Crystal	Symmetry	System	Theory	Remark	Result	measured
Fe3Ge	Fm-3m	Sb substituting for Ge, 1 in 8	PBEsol	-	density of electronic states g(E) within roughly 0.4 eV on either side of the Fermi level 0.860 states/eV per atom; spin polarization near EF 0.52 %; net spin magnetisation per cell 40.73 Bohr magnetons; maximum local spin moment 2.602 Bohr magnetons	-
ordered In0.5Ga0.5Sb	I-42d	(110) face, thickness t = 11.2 Å	WC	doubtful: it includes the strain energy of another functional's geometry	surface energy γ 0.53 J/m^2	-
ordered Cd0.6Zn0.4S0.4Te0.6	Imm2	(100) face, thickness t = 8.6 Å	HISS	-	calculated band-gap energy 2.30 eV	-
yttrium trifluoride (YF3)	P-3c1	(0001) face, thickness t = 6.9 Å	PBEsol	-	IP 8.80 eV	-
Al3CuNi3	R3m	-	r2SCAN	doubtful: it includes the strain energy of another functional's geometry	enthalpy of formation -0.08 eV/atom	-
Cs2BrClF2	I4mm	-	r2SCAN	-	lattice parameter a 4.266 angstrom; lattice parameter c 19.81 angstrom	-
O4Sr2Ta	I4/mmm	V_O^0 defect (next to 2 Ta), relative to the pure elements, supercell of 35 atoms	N12	doubtful: it includes the strain energy of another functional's geometry	E_form 5.30 eV	-
Ge2O6SnZn	C2/c	(010) face, thickness t = 10.2 Å	HSE06	-	IP 6.74 eV	-
Y2IrNiB2N2	P-4m2	neutral Y interstitial, 32-atom cell, from the pure elements	PET-OMat-S (machine-learned potential)	-	E_form 7.84 eV	-
Cu2NiAsS4	I-42m	(100) surface, 5.2 Å film	HSE06	-	calculated band-gap energy 0.00 eV	-
cadmium sulphide (CdS)	Cm	Se_S defect (site 4 of 6), 1/24 substitution	r2SCAN	-	calculated largest spacing between adjacent energy levels near the Fermi level 1.523 eV; calculated occupied-unoccupied gap 1.523 eV	undoped CdS (hexagonal, P63mc): band gap = 2.42 eV
Mg3Sr4Zn2	C2/m	(110) face, thickness t = 17.0 Å	r2SCAN+rVV10	-	vacuum work function 2.65 eV	-
SeTe	P2_12_12_1	(001) face, thickness t = 11.2 Å	PBEsol	-	electron affinity 4.04 eV	-
ordered CuIn0.5Ga0.5O2	Imm2	-	evGW0@PBEsol	-	calculated largest spacing between adjacent energy levels near the Fermi level 1.898 eV; calculated occupied-unoccupied gap 1.898 eV	-
AsInS3	Pnma	Bi_As defect, 1/8 substitution	r2SCAN+D3(BJ)	-	substitutional energy -1.03 eV	-
Bi3SbSeTe5	Cm	V_Bi^0 defect (site 2 of 3), 30 atoms per supercell	rVV10	doubtful	net spin magnetisation per cell 0.409 Bohr magnetons; maximum local spin moment 0.095 Bohr magnetons	-
Au3Sb2	Pbam	(010) surface, 16.8 Å film	HISS+SOC	-	vacuum work function 4.79 eV	-
TaNbCSe2	P3m1	sheet, 3 layers	rev-vdW-DF2	-	density of electronic states g(E) within roughly 0.2 eV on either side of the Fermi level 0.225 states/eV per atom	-
TaMo2	Fd-3m	-	r2SCAN	-	density of electronic states g(E) within roughly 0.4 eV on either side of the Fermi level 0.899 states/eV per atom	-
C3Nb3TaV2	P3m1	Vac_Ta^0 defect, 36 atoms per supercell	PBEsol	-	density of electronic states g(E) within roughly 0.4 eV on either side of the Fermi level 0.629 states/eV per atom	-
ordered In0.4Al0.6P0.4As0.6	C2	(100) face, thickness t = 4.5 Å	HISS	-	calculated minimum vertical band gap 1.112 eV	-
Ba3In2Ge2	Immm	(010) surface, 10.1 Å film	BEEF-vdW	-	vacuum work function 2.84 eV	-
Cr3N6W2Zr	P312	-	sX-LDA	-	magnetization M 0.53 μ_B/atom	-
Au2Cu	I4/mmm	(001) face, thickness t = 5.7 Å	HSE06	-	density of electronic states g(E) within roughly 0.2 eV on either side of the Fermi level 0.250 states/eV per atom	-
BaMgO8Si2Sr2	P-3m1	Cl_O defect (6-fold site), 1/24 substitution	PBEsol	-	net spin magnetisation per cell 1 Bohr magnetons; maximum local spin moment 0.083 Bohr magnetons	-
CScSnZr	P-6m2	-	r2SCAN	-	density of electronic states g(E) within roughly 0.2 eV on either side of the Fermi level 0.329 states/eV per atom	-
PtTa	P4/nmm	(110) face, thickness t = 9.4 Å	PBEsol	-	surface energy γ 2.26 J/m^2	-
H6IrNaRa	F-43m	(110) face, thickness t = 11.2 Å	PBEsol	-	surface energy γ 0.36 J/m^2	-
Mg6NiO8	Fm-3m	-	AK13	-	mean clamped-ion dielectric constant 3.360; zero-frequency electronic refractive index (directional average) 1.833; Δn (ne − no) 0.000	-
InPd3	Pm-3m	Cr_In defect, 1/8 substitution	PBEsol	-	density of electronic states g(E) within roughly 0.4 eV on either side of the Fermi level 0.791 states/eV per atom; spin polarization near EF 12.81 %; maximum local spin moment 2.634 Bohr magnetons	-
ordered BaMg2In1.5Ga0.5	C222	Au_In defect (4-fold site), 1/9 substitution	rev-vdW-DF2	doubtful: it includes the strain energy of another functional's geometry	substitutional energy -0.67 eV	-
ordered Hf0.5Ti0.5F3	Fm-3m	O_F defect, 1/24 substitution	r2SCAN	doubtful: the run may have ended in a false, metastable or unconverged electronic or spin state	density of electronic states g(E) within roughly 0.4 eV on either side of the Fermi level 0.266 states/eV per atom; maximum local spin moment 1.396 Bohr magnetons	-